NaMg2AlSeS3 (space group Cm), +2% biaxial strain in the (010) plane; HSE06 hybrid DFT; calculated smallest valence-to-conduction band gap at the same k-point 4.118 eV; energy difference ΔE with respect to the unstrained lattice 3.473 meV/atom; average of the two in-plane principal stresses (tension taken as positive) 1.262 GPa
ordered CuCNSe0.5S0.5 (space group #6); SCAN0; calculated smallest valence-to-conduction band gap at the same k-point 4.149 eV
YAl6BN8 (space group #156); DD-r2SCANH; calculated smallest valence-to-conduction band gap at the same k-point 4.554 eV
18R-SnSe2; BEEF-vdW; calculated smallest valence-to-conduction band gap at the same k-point 0.966 eV; vs measured: SnSe2 (phase not stated): smallest direct gap = 1.97 eV (single crystal, 77 K, allowed direct transitions, n-type, optical absorption)
ordered InAs0.25P0.25Sb0.5 (space group #82), +0.75% shear deformation between [001] and [110]; HSE06 hybrid DFT; calculated smallest valence-to-conduction band gap at the same k-point 0.478 eV; energy difference ΔE with respect to the unstrained lattice 0.216 meV/atom; shear stress σs 0.285 GPa
Tl2MgFCl3 (space group #71); GW (G₀W₀@r2SCAN); calculated smallest valence-to-conduction band gap at the same k-point 4.634 eV
ordered Ge0.8Sn0.2S0.2Te0.8 (space group #166), 0.5 GPa; HSE06 hybrid DFT; calculated smallest valence-to-conduction band gap at the same k-point 0.171 eV
MgAg2TiSe4 (space group #82); r2SCAN meta-GGA; calculated smallest valence-to-conduction band gap at the same k-point 1.691 eV
Li4Bi2Al2Se3S5 (space group P1); ωB97X; calculated smallest valence-to-conduction band gap at the same k-point 6.674 eV
RbZnAs (space group #194); r2SCANh; calculated smallest valence-to-conduction band gap at the same k-point 1.078 eV
C6H2Cl4 (space group #14); DFT-LDA; calculated smallest valence-to-conduction band gap at the same k-point 3.454 eV
Zn5HgSe3Te3 (space group #156); HSE06 hybrid DFT; calculated smallest valence-to-conduction band gap at the same k-point 1.173 eV
Ba3In2O6 (space group #139), -2.4% (001) biaxial strain, out-of-plane dimension fixed; SCAN0; calculated smallest valence-to-conduction band gap at the same k-point 4.033 eV; median of the optical transition energies 10.90 eV
C18H4Cl4As4S4 (space group #2), 1 GPa; RS-DDH; calculated smallest valence-to-conduction band gap at the same k-point 2.046 eV
Zn4ScGaO7 (space group #194); HSE06 hybrid DFT; calculated smallest valence-to-conduction band gap at the same k-point 3.198 eV
ordered Mg0.6Cd0.2Hg0.2Se0.2Te0.8 (space group #8); r2SCAN meta-GGA; calculated smallest valence-to-conduction band gap at the same k-point 1.490 eV